Calculated properties

Formula; Space group; Case; Theory; Remark; Result
amorphous InGaZnO4 quenched at 270 K/ps; -; "In atom (with a share of the trapped electrons; neighbours O at 2.11, 2.20 and 2.20 Å; nearest metal Zn at 2.87 Å; 3.75 Å from the defect) at an O vacancy holding one H (charge -1; as H on metal; the missing O was bonded to 1 In and 2 Ga; nearest metals Ga at 1.7 Å, Ga at 1.8 Å, In at 2.5 Å, Ga at 3.4 Å and Zn at 3.4 Å)"; HSE06 ΔSCF on r²SCAN geometries; "not checked against measurements; a learned potential made the glass; metals trap two of the electrons, and in HSE06 such forms are almost never as stable as charge +1; includes a lasting rearrangement of the glass; without the cell's charged background, about 0.2 eV higher per unit of positive charge"; core-level In 3d binding-energy shift (relative to its element's mean in the defect-free film) -0.09 eV
isolated slab with 8 metal-atom layers built from bulk ferroelectric Pca21 HfO2 in the (011) orientation; -; polar axis [001], adsorbed species: OH⁻ (positive face) and H⁺ (negative face), 1 each per 37 Å²; r²SCAN+rVV10; not checked against measurements; "spacing between cation layers 1 and 2 (counted from the polarization's positive face) 1.382 Å; spacing between cation layers 2 and 3 (counted from the polarization's positive face) 1.969 Å; spacing between cation layers 3 and 4 (counted from the polarization's positive face) 1.720 Å; spacing between cation layers 4 and 5 (counted from the polarization's positive face) 1.822 Å; spacing between cation layers 5 and 6 (counted from the polarization's positive face) 1.737 Å; spacing between cation layers 6 and 7 (counted from the polarization's positive face) 1.861 Å"
OH-terminated α-cristobalite SiO2(101) with 4.9 single Si-OH groups per nm²; -; "band of the Si-O stretch of OH bonded to Si (mixed with the bend of OH bonded to Si; motion of the slab's own bonds; 5 modes per cell) at the reacting site before the step O-H* + HfBr4 → O-HfBr3* + HBr, computational cell 1.6 nm² in area"; PBEsol; such values missed their lab check in r2SCAN+rVV10; harmonic wavenumber (intensity-weighted mean) 905 cm-1
Si(100)-(2×1):Cl with Cl–Si–Si–Cl dimers; -; "surface Si atom (bonded to 3 Si, and to Si of the adsorbate; 1.8 Å below the adsorbate-free surface's top heavy atom) beside reacted Si2H6 (split into ClH3Si (with Cl from the slab, with no bond to the surface) and SiH3 (on Si)), surface coverage 0.85 nm⁻²"; r²SCAN ΔSCF on r²SCAN+rVV10 geometries; "its lab check passed, but had no case like this; other products may be lower"; "core-level Si 2p3/2 binding energy (from the vacuum level of the adsorbate-free surface, calibrated to one measured line) 104.91 eV; core-level Si 2p3/2 binding-energy shift (relative to the substrate's own line) -0.01 eV; initial-state part of the Si 2p3/2 shift (relative to the substrate's own line) -0.12 eV; final-state (screening) part of the Si 2p3/2 shift (relative to the substrate's own line) 0.11 eV"
reaction MoCp(NO)* → Mo(Cp)* + NO* on Mo(321); -; -; r²SCAN+rVV10//rev-vdW-DF2; this method puts whole depositions too far uphill; reaction energy (each species adsorbed separately) 0.11 eV
gas-phase DEA reaction POCl2 + e⁻ → POCl + Cl⁻; -; -; CCSD(T)//ωB97X-D3(BJ); not checked against measurements; thermochemical threshold energy at 0 K -1.99 eV
a free-standing (101) film of 8 cation layers cut from polar orthorhombic (Pca21) ZrO2; -; polar axis c, at +3% biaxial strain, bare; one-shot HSE06 on r²SCAN+rVV10 orbitals and geometries; "not checked against measurements; includes the effect of the field from its faces' net charge; it may have no barrier to the lower form; only metastable"; "excess energy per surface area (mean of both faces, relative to the equally strained crystal) 1.507 J/m²; energy relative to the bulk monoclinic (P21/c) phase without strain 589.0 meV per cation"
bare Cu(111); -; "C atom (in C5H5; bonded to H and 2 C, and to Cu of the surface; one of 4 alike) of reacted MgCp2 (split into C5H5Mg (on Cu) and C5H5 (on Cu)), coverage 1.14 per nm²"; PBEsol ΔSCF on r²SCAN+rVV10 geometries; "its lab check passed, but had no case like this; other products may be lower"; core-level C 1s binding energy (from the Fermi level, calibrated to one measured line) 284.15 eV
Chevrel-phase LuMo6Se8; -; at the r2SCAN equilibrium geometry; PBEsol + Boltzmann transport with a constant mean free path; "the same calculation in r2SCAN missed its lab check; the mean Hall coefficient's sign depends on the scattering that is assumed; so anisotropic that a polycrystal's value can lie far from the mean"; "apparent carrier density from the size of the mean Hall coefficient at 295 K 1.39 ×10²² cm⁻³; Hall mobility at 295 K per nm of mean free path 0.892 cm²/(V s)"
clean anatase TiO2(101) surface; -; "surface Ti atom (bonded to 5 O, and to O of the adsorbate; 0.7 Å below the adsorbate-free surface's top heavy atom) beside intact adsorbed HCOOH, surface coverage 0.86 nm⁻²"; r²SCAN on r²SCAN+rVV10 geometries; -; "Bader charge of Ti (ground state) 2.32 e; Bader charge of Ti (with the core hole, counting its charge) 2.12 e"
P in place of one Rh atom 4.0 Å below the Rh(110) surface; -; -; r²SCAN+rVV10 on rescaled rev-vdW-DF2 geometries; the same calculation in rev-vdW-DF2 missed its lab check on pure metals; "substitution energy (P taken from gaseous PH3 minus 3/2 H2, Rh returned to solid Rh) -0.51 eV; segregation energy (from the like site 5.2 Å deep, negative if this site is favored) -0.02 eV"
product complex of the gas-phase ligand exchange RhCl(CO)2 + Al(N(CH3)2)3 → Rh(N(CH3)2)(CO)2 + Al(N(CH3)2)2Cl; -; multiplicity: singlet; PW6B95-D3(BJ)//ωB97X-D3(BJ); not checked against measurements; enthalpy at 298 K relative to the separated reactants -282.6 kJ/mol
a shorted capacitor of polar (Pca21) ZrO2 (001) between Si-ended CoSi2(001) electrodes; -; 8 cation planes thick, fluorite-type CoSi2 strained to fit the film, abrupt single-domain model, polarization counted from cubic fluorite; RPBE on r²SCAN+rVV10 geometries; "the same calculation in r2SCAN+rVV10 missed its lab check; includes any change in the interface's bonding"; change in the electron barrier on polarization switching (pointing away from the electrode minus toward it) 0.01 eV
amorphous Si3N4 with 4.3 NH2 and 4.3 NH per nm²; -; "(cyclopentadienyl)trimethoxohafnium adsorbed on a full inhibitor layer of acetic acid (bound by AcOH + NH2* → C2H3O2* + NH3; 4.3 per nm²), less one molecule per cell,, 1.16 nm² cell"; HSE06-D3(BJ)//r²SCAN+rVV10; "not checked against measurements; one patch of a glass that a learned potential made; the slab has a lower form"; molecular adsorption energy (negative if bound) -1.01 eV
NiSi (nickel monosilicide); Pnma; freestanding 1.17-nm-thick (010)-oriented thin film, thickness: 7 atomic layers, adsorbate: H (ordered, top side only), coverage: 3.5 atoms/nm²; RPBE on rescaled r²SCAN geometries; not checked against measurements; adsorption energy per H atom (against ½ H2, negative if bound, without zero-point energy) -0.36 eV
gas-phase dissociative electron attachment e⁻ + ZnEt(NEtMe) → ZnEt + NEtMe⁻; -; -; ωB97M-V//ωB97X-D3(BJ); not checked against measurements; thermochemical threshold energy at 0 K 2.38 eV
wurtzite Al0.75Sc0.25N with Be on 6.25% of the cation sites and compensating vacancies on 2.08% of the N sites; -; stress-free, one quasi-random Al33Sc12Be3N47 cell; r²SCAN; not checked against measurements; "lattice constant a 3.218 Å; lattice constant c 5.014 Å"
aqueous cleavage of the Al-N bond of [Al(OH)3-NH2]⁻ (a cluster model of AlN in an alkali) by H2O2 (keeping its O-O bond); -; 3 additional explicit waters, etchant concentration 1 mol/L, via initial coordination of the entering group to the metal; PBE0-D3(BJ)/SMD//B3LYP-D4; "this method missed its lab check; the change with temperature is unreliable; the metal has fewer neighbors than in many solids, so may react far more easily than its film; the metal may hold too few waters; ωB97M-V's barriers on metals are below measured ones"; log10 of the Eyring rate per bond in s⁻¹ (80 °C, 1 mol/L of etchant) 7.1
hydroxylated α-Al2O3(0001) (15.3 bridging OH/nm²); -; band of the antisymmetric Hf-Cl stretch of Cl bonded to Hf (one mode per cell) at the reacting site after the step O-H* + HfCl4 → O-HfCl3* + HCl, computational cell 1.4 nm² in area; PBEsol; the product may have lower forms; mean length of the stretching bonds 2.404 Å
Ru (elemental ruthenium); P63/mmc; Rh substituting for Ru at the (10-11) coherent twin boundary; PBEsol on r²SCAN geometries; not checked against measurements; "segregation energy (on the tighter site in the fault plane, negative if bound) -0.035 eV; segregation energy (on the lowest site near the fault, negative if bound) -0.030 eV"
gaseous YF2; -; name: yttrium difluoride; PBE0-D3(BJ)//ωB97X-D3(BJ); -; adiabatic ionization energy 6.49 eV
Lu adatom on Al-terminated L12 Al3Lu(110); -; non-reconstructed surface, lowest-γ termination; PBEsol; "not checked against measurements; its lowest form is Lu on Al's site plus Al adatom; this ideal face wouldn't be stable in equilibrium"; effective formation energy (against the bulk, stoichiometric crystal at 300 °C) 0.85 eV
amorphous oxide with a metal composition of In:Ga:Zn = 5:1:3; -; "O atom (bonded to 2 In, 1 Ga and 1 Zn; 2.62 Å from the defect) at interstitial H (charge -1; as H on metal; nearest metals In at 1.8 Å, Zn at 1.9 Å, In at 2.3 Å, Ga at 2.5 Å and Zn at 3.4 Å)"; r²SCAN; "such values missed their lab check; a learned potential made the glass; usually not the lowest form at this charge"; "quadrupole coupling C_Q of ¹⁷O 3.51 MHz; field-gradient asymmetry η 0.12"
freestanding (0001)-oriented film of wurtzite AlN (P63mc, 7 cation layers thick); -; (2×2) surface cell, OH⁻ on the positive face and H⁺ on the negative face, 3 of each added per 33 Å²; r²SCAN on r²SCAN+rVV10 geometries; "not checked against measurements; sensitive to the arrangement of H"; vacuum level at the polarization's positive face minus that at its negative face 1.88 eV
the gas-phase dissociation Si(allyl)(OMe)3 → Si(OMe)3 + allyl; -; -; B2GP-PLYP-D3(BJ)//ωB97X-D3(BJ); not checked against measurements; bond dissociation energy at 0 K 3.41 eV